Simulation summary

formula; symmetry; case; method; remark; result
rhombohedral GaInF6; R-3; hole transport; HSE06 + SOC; The holes are so heavy that they may hop rather than move in bands, which the calculation assumes; "thermopower at 300 K for a doping level of 1e+18 cm⁻³ 779 μV K⁻¹; thermopower at 300 K for a doping level of 1e+19 cm⁻³ 580 μV K⁻¹; thermopower at 300 K for a doping level of 1e+20 cm⁻³ 384 μV K⁻¹; thermopower at 300 K for a doping level of 1e+21 cm⁻³ 198 μV K⁻¹"
monoclinic AgLa3O6; P2/m; hole transport; HSE06 + SOC; -; "thermopower at 300 K for a doping level of 1e+18 cm⁻³ 638 μV K⁻¹; thermopower at 300 K for a doping level of 1e+19 cm⁻³ 440 μV K⁻¹; thermopower at 300 K for a doping level of 1e+20 cm⁻³ 247 μV K⁻¹; thermopower at 300 K for a doping level of 1e+21 cm⁻³ 103 μV K⁻¹"
monoclinic (NH4)2SrFe(CN)6·2H2O; C2/c; free carriers (electrons); r2SCAN + SOC; The electrons are so heavy that they may hop rather than move in bands, which the calculation assumes; thermopower at 300 K for a doping level of 1e+21 cm⁻³ -113 μV K⁻¹
hexagonal Ga12SrO19; P6_3/mmc; hole transport; r2SCAN + SOC; -; "thermopower at 300 K for a doping level of 1e+18 cm⁻³ 618 μV K⁻¹; thermopower at 300 K for a doping level of 1e+19 cm⁻³ 420 μV K⁻¹; thermopower at 300 K for a doping level of 1e+20 cm⁻³ 229 μV K⁻¹; thermopower at 300 K for a doping level of 1e+21 cm⁻³ 111 μV K⁻¹"
GaGeSe; R-3m; electrons; HSE06 + SOC; -; thermopower at 300 K for a doping level of 1e+20 cm⁻³ -56 μV K⁻¹
C16H24AgKN4O12; I4/m; electrons; HSE06 + SOC; The electrons are so heavy that they may hop rather than move in bands, which the calculation assumes; thermopower at 300 K for a doping level of 1e+21 cm⁻³ -87 μV K⁻¹
rhombohedral B6C; R-3m; hole transport; HSE06 + SOC; -; "thermopower at 300 K for a doping level of 1e+18 cm⁻³ 17 μV K⁻¹; thermopower at 300 K for a doping level of 1e+19 cm⁻³ 305 μV K⁻¹; thermopower at 300 K for a doping level of 1e+20 cm⁻³ 290 μV K⁻¹; thermopower at 300 K for a doping level of 1e+21 cm⁻³ 112 μV K⁻¹"
NZP-type CdZr4P6O24; -; free carriers (electrons); r2SCAN + SOC; The electrons are so heavy that they may hop rather than move in bands, which the calculation assumes; thermopower at 300 K for a doping level of 1e+21 cm⁻³ -105 μV K⁻¹
hexagonal ZrPt2Ba3O9; P6_3/mmc; hole transport; HSE06 + SOC; -; thermopower at 300 K for a doping level of 1e+21 cm⁻³ 138 μV K⁻¹
monoclinic CsC2N5; C2/c; hole transport; HSE06 + SOC; The holes are so heavy that they may hop rather than move in bands, which the calculation assumes; "thermopower at 300 K for a doping level of 1e+18 cm⁻³ 743 μV K⁻¹; thermopower at 300 K for a doping level of 1e+19 cm⁻³ 544 μV K⁻¹; thermopower at 300 K for a doping level of 1e+20 cm⁻³ 346 μV K⁻¹; thermopower at 300 K for a doping level of 1e+21 cm⁻³ 147 μV K⁻¹"
orthorhombic CuZr2Ge4; Cmcm; free carriers (electrons); r2SCAN + SOC; The undoped crystal's own electrons and holes change the coefficient by 10 μV/K or more up to 10²⁰ per cm³ at 300 K, up to 10²¹ at 600 K and up to 10²¹ at 900 K, and the second set's often at heavier doping and lower temperature too. Those values, of which some even have their sign reversed, hang on the overlap, and on giving electrons and holes the same relaxation time; "thermopower at 300 K for a doping level of 1e+20 cm⁻³ 7 μV K⁻¹; thermopower at 300 K for a doping level of 1e+21 cm⁻³ 10 μV K⁻¹"
AgBSe2; I-42d; electrons; HSE06 + SOC; -; "thermopower at 300 K for a doping level of 1e+18 cm⁻³ -368 μV K⁻¹; thermopower at 300 K for a doping level of 1e+19 cm⁻³ -184 μV K⁻¹; thermopower at 300 K for a doping level of 1e+20 cm⁻³ -66 μV K⁻¹"
trigonal Bi4SiSe7; P-3m1; hole transport; HSE06 + SOC; -; thermopower at 300 K for a doping level of 1e+21 cm⁻³ 77 μV K⁻¹
trigonal Ca2BaS3; P-3m1; hole transport; HSE06 + SOC; -; thermopower at 300 K for a doping level of 1e+21 cm⁻³ 59 μV K⁻¹
orthorhombic Rh8Sr3B6; Fmmm; free carriers (electrons); r2SCAN + SOC; The undoped crystal's own electrons and holes change the coefficient by 10 μV/K or more up to 10²¹ per cm³ at 300 K, up to 10²¹ at 600 K and up to 10²¹ at 900 K, and the second set's often at heavier doping and lower temperature too. Those values, of which some even have their sign reversed, hang on the overlap, and on giving electrons and holes the same relaxation time. r2SCAN can close a real gap; "thermopower at 300 K for a doping level of 1e+18 cm⁻³ 3 μV K⁻¹; thermopower at 300 K for a doping level of 1e+19 cm⁻³ 3 μV K⁻¹"
orthorhombic Ca3B4H12O3; Cmc2_1; free carriers (electrons); r2SCAN + SOC; -; thermopower at 300 K for a doping level of 1e+21 cm⁻³ -31 μV K⁻¹
trigonal Zn5Se4S; P3m1; hole transport; HSE06 + SOC; -; "thermopower at 300 K for a doping level of 1e+18 cm⁻³ 380 μV K⁻¹; thermopower at 300 K for a doping level of 1e+19 cm⁻³ 191 μV K⁻¹; thermopower at 300 K for a doping level of 1e+20 cm⁻³ 97 μV K⁻¹; thermopower at 300 K for a doping level of 1e+21 cm⁻³ 38 μV K⁻¹"
orthorhombic In4RhCa; Pmma; hole transport; r2SCAN + SOC; The undoped crystal's own electrons and holes change the coefficient by 10 μV/K or more up to 10²⁰ per cm³ at 300 K, up to 10²¹ at 600 K and up to 10²¹ at 900 K, and the second set's often at heavier doping and lower temperature too. Those values hang on the overlap, and on giving electrons and holes the same relaxation time. HSE06 gives these bands no gap; "thermopower at 300 K for a doping level of 1e+18 cm⁻³ 1 μV K⁻¹; thermopower at 300 K for a doping level of 1e+19 cm⁻³ 1 μV K⁻¹; thermopower at 300 K for a doping level of 1e+20 cm⁻³ 1 μV K⁻¹; thermopower at 300 K for a doping level of 1e+21 cm⁻³ 1 μV K⁻¹"
Zn4InAs3; R-3m; holes; r2SCAN + SOC; The undoped crystal's own electrons and holes change the coefficient by 10 μV/K or more up to 10²¹ per cm³ at 300 K, up to 10²¹ at 600 K and up to 10²¹ at 900 K, and the second set's often at heavier doping and lower temperature too. Those values, of which some even have their sign reversed, hang on the overlap, and on giving electrons and holes the same relaxation time. r2SCAN can close a real gap. HSE06 gives these bands no gap; thermopower at 300 K for a doping level of 1e+21 cm⁻³ 0 μV K⁻¹
monoclinic HgGeSe; C2/m; hole transport; r2SCAN + SOC; The undoped crystal's own electrons and holes change the coefficient by 10 μV/K or more up to 10²⁰ per cm³ at 300 K, up to 10²⁰ at 600 K and up to 10²⁰ at 900 K, and the second set's often at heavier doping and lower temperature too. Those values, of which some even have their sign reversed, hang on the overlap, and on giving electrons and holes the same relaxation time. r2SCAN can close a real gap. HSE06 gives these bands no gap; thermopower at 300 K for a doping level of 1e+21 cm⁻³ 8 μV K⁻¹
monoclinic Sn5Se7; C2/m; hole transport; r2SCAN + SOC; The undoped crystal's own electrons and holes change the coefficient by 10 μV/K or more up to 10²⁰ per cm³ at 300 K, up to 10²¹ at 600 K and up to 10²¹ at 900 K, and the second set's often at heavier doping and lower temperature too. Those values, of which some even have their sign reversed, hang on the overlap, and on giving electrons and holes the same relaxation time. r2SCAN can close a real gap. HSE06 gives these bands no gap; "thermopower at 300 K for a doping level of 1e+19 cm⁻³ -5 μV K⁻¹; thermopower at 300 K for a doping level of 1e+21 cm⁻³ 17 μV K⁻¹"
orthorhombic In4Te3; Pnnm; hole transport; r2SCAN + SOC; The undoped crystal's own electrons and holes change the coefficient by 10 μV/K or more up to 10¹⁸ per cm³ at 600 K and up to 10¹⁹ at 900 K, and the second set's often at heavier doping and lower temperature too. Those values, of which some even have their sign reversed, hang on the gap, and on giving electrons and holes the same relaxation time. r2SCAN usually makes a gap too narrow. HSE06 gives these bands a gap of 0.44 eV; thermopower at 300 K for a doping level of 1e+21 cm⁻³ 8 μV K⁻¹
monoclinic KB3H8; P2_1/m; hole transport; HSE06 + SOC; -; "thermopower at 300 K for a doping level of 1e+18 cm⁻³ 744 μV K⁻¹; thermopower at 300 K for a doping level of 1e+19 cm⁻³ 546 μV K⁻¹; thermopower at 300 K for a doping level of 1e+20 cm⁻³ 352 μV K⁻¹; thermopower at 300 K for a doping level of 1e+21 cm⁻³ 176 μV K⁻¹"
Sr2Ca2Bi2S; I4/mmm; electrons; HSE06 + SOC; -; "thermopower at 300 K for a doping level of 1e+18 cm⁻³ -361 μV K⁻¹; thermopower at 300 K for a doping level of 1e+19 cm⁻³ -176 μV K⁻¹; thermopower at 300 K for a doping level of 1e+20 cm⁻³ -53 μV K⁻¹"
rhombohedral HoCsS2; R-3m; hole transport; hybrid DFT (HSE06); -; thermopower at 300 K for a doping level of 1e+21 cm⁻³ 69 μV K⁻¹
monoclinic CaB12H12; C2/c; free carriers (electrons); HSE06 + SOC; -; thermopower at 300 K for a doping level of 1e+21 cm⁻³ -22 μV K⁻¹
trigonal CaSb4Te7; P-3m1; hole transport; HSE06 + SOC; -; thermopower at 300 K for a doping level of 1e+21 cm⁻³ 8 μV K⁻¹
MgCd7O8; P3m1; holes; HSE06 + SOC; -; "thermopower at 300 K for a doping level of 1e+18 cm⁻³ 637 μV K⁻¹; thermopower at 300 K for a doping level of 1e+19 cm⁻³ 439 μV K⁻¹; thermopower at 300 K for a doping level of 1e+20 cm⁻³ 249 μV K⁻¹; thermopower at 300 K for a doping level of 1e+21 cm⁻³ 92 μV K⁻¹"
hexagonal AlMgLa3S7; P6_3; free carriers (electrons); HSE06 + SOC; -; thermopower at 300 K for a doping level of 1e+21 cm⁻³ -8 μV K⁻¹
orthorhombic SiP; Cmc2_1; hole transport; HSE06 + SOC; -; thermopower at 300 K for a doping level of 1e+21 cm⁻³ 54 μV K⁻¹
tetragonal Cu2YLaO2S2; P4mm; free carriers (electrons); HSE06 + SOC; -; "thermopower at 300 K for a doping level of 1e+19 cm⁻³ -192 μV K⁻¹; thermopower at 300 K for a doping level of 1e+20 cm⁻³ -62 μV K⁻¹"
rhombohedral InBi3Te6; R3m; hole transport; r2SCAN + SOC; The undoped crystal's own electrons and holes change the coefficient by 10 μV/K or more up to 10¹⁹ per cm³ at 300 K, up to 10²⁰ at 600 K and up to 10²⁰ at 900 K, and the second set's often at heavier doping and lower temperature too. Those values, of which some even have their sign reversed, hang on the gap, and on giving electrons and holes the same relaxation time. r2SCAN usually makes a gap too narrow. HSE06 gives these bands a gap of 0.03 eV; thermopower at 300 K for a doping level of 1e+21 cm⁻³ 45 μV K⁻¹